According to HSE, Ga on As's site next to a vacancy of As in zinc-blende GaAs in F-43m (charge 0, spin 1/2, about C1 symmetry, nucleus: Ga with 1 Ga at 2.41 Å and 3 As at 2.45 to 2.50 Å, 2.41 Å from the atom with the most spin) (remark: rough, as it's sensitive to the k-mesh; the isotropic part lacks core polarization) has an isotropic hf interaction constant a of ⁶⁹Ga of 44.3 MHz and an anisotropic part (A∥ − a_iso)/2 of the ⁶⁹Ga hyperfine interaction of 5.77 MHz.
At the DD-PBE0 on HSE06 geometries level, Fe_Ga-Zn_Ga in monoclinic Ga₂O₃ (charge +2, spin 3, on the Ga site with 4 O at a mean 1.84 Å and the Ga site with 6 O at a mean 2.00 Å, about C1 symmetry, nucleus: Ga with 4 O at 1.82 to 1.87 Å, 6.59 Å from the atom with the most spin) (remark: the ground state is unsure; the isotropic part lacks core polarization) shows an isotropic hf interaction constant a of ⁶⁹Ga of -10.6 MHz and an anisotropic part (A∥ − a_iso)/2 of the ⁶⁹Ga hyperfine interaction of 0.18 MHz.
At the DD-PBE0 on HSE06 geometries level, V_Ga-Hᵢ in GaP (charge 0, spin 1, about C3v symmetry, nucleus: Ga with 4 P at 2.36 Å, 4.6 Å from the atom with the most spin, mean of 3 alike) (remark: the isotropic part lacks core polarization) shows an isotropic hf interaction constant a of ⁶⁹Ga of -5.17 MHz and an anisotropic part (A∥ − a_iso)/2 of the ⁶⁹Ga hyperfine interaction of -0.13 MHz.
According to r2SCAN on HSE06 geometries, In_Ga-V_N in GaN (charge 0, spin 1/2, about Cs symmetry, nucleus: Ga with 3 N at 1.93 to 1.97 Å, 3.32 Å from the atom with the most spin, mean of 2 alike) (remark: the isotropic part lacks core polarization; in a test radical the isotropic part was over 25% off the all-electron value) has an isotropic hf interaction constant a of ⁶⁹Ga of 605 MHz and an anisotropic part (A∥ − a_iso)/2 of the ⁶⁹Ga hyperfine interaction of 26.7 MHz.
At the DD-PBE0 on HSE06 geometries level, F_O-Ga_Al in theta-Al₂O₃ (charge 0, spin 1/2, on the Al site with 4 O at a mean 1.77 Å and the O site with 3 Al at a mean 1.83 Å, about Cs symmetry, nucleus: Ga with 3 O at 1.87 to 1.89 Å, part of the defect and with the most spin) (remark: this charge is never the stable one; the isotropic part lacks core polarization) shows an isotropic hf interaction constant a of ⁶⁹Ga of 5446 MHz and an anisotropic part (A∥ − a_iso)/2 of the ⁶⁹Ga hyperfine interaction of 71.2 MHz.
At the DD-PBE0 on HSE06 geometries level, the point defect Os_Ga in InGaZnO₄ in P2/m (Ga and Zn ordered in rows, charge 0, spin 3/2, about Cs symmetry, nucleus: Ga with 5 O at 1.92 to 2.00 Å, 3.19 Å from the atom with the most spin) (remark: the isotropic part lacks core polarization) shows an isotropic hf interaction constant a of ⁶⁹Ga of -17.5 MHz and an anisotropic part (A∥ − a_iso)/2 of the ⁶⁹Ga hyperfine interaction of 0.33 MHz.
According to HSE, Ga_Al-V_N in AlN (charge -2, spin 1/2, about Cs symmetry, nucleus: Ga with 3 N at 2.03 to 2.06 Å, part of the defect, 2.75 Å from the atom with the most spin) (remark: the isotropic part lacks core polarization) has an isotropic hf interaction constant a of ⁶⁹Ga of -71.1 MHz and an anisotropic part (A∥ − a_iso)/2 of the ⁶⁹Ga hyperfine interaction of -9.07 MHz.